Formula; Symmetry; Method; Formation enthalpy [eV/atom]
Au₄Ag₂MgBa; R3̄m; r²SCAN; -0.38
MnZn₂CaF₈; I4̄; r2SCAN+U; -3.08